Computed values

DFT (r2SCAN) gives a (010)-oriented surface of orthorhombic TiSn2 (Fddd) (4.8 Å film) a surface energy of 0.9 J/m^2. DFT (r2SCAN) gives Au substituting for Pt (site 1 of 4) in Ti2Pt9Ge (P4/mmm) (1 in 18) a length of lattice vector a of 3.936 Å, a unit-cell parameter c of 11.81 Å, an average nearest-neighbor distance at the 12-coordinate dopant site of 2.823 Å and a change in cell volume per atom of 0.737 %. DFT (r2SCAN) predicts that a (010)-oriented surface of monoclinic ordered In1.5Ga0.5NAs (Cm) (7.7 Å film) has an electron affinity of 4.3 eV. DFT (PBEsol) gives In substituting for V in CaV2O6 (C2/m) (1 in 6) a substitution energy E_sub of 8.3 eV. hybrid DFT (HSE06) predicts that monoclinic Ni4Co2AuIn3 (Pm) (remark: doubtful) has a ΔHf of -0.1 eV per atom. DFT (r2SCAN) predicts that Co replacing Ta in monoclinic TaTe4 (C2/c) (1 in 6) (remark: doubtful: the moment doesn't fit the electron count, so bands are partly filled on this k-mesh) has a net magnetic moment of the simulation cell (spin only) of 3.224 μ_B and a maximum site-projected spin moment of 2.179 μ_B. r²SCAN+D3(BJ)-ATM gives Cu substituting for Ti in rhombohedral BaTiO3 (R3m) (1 in 9) a substitution energy E_sub of 10.4 eV. hybrid DFT (HSE06) predicts that a slab cut parallel to the (110) plane of NbRhAl2 (about 8 Å thick (on the ordered crystal's own axes), with Ru for the outermost Al) has a calculated energy band gap of 0.0 eV.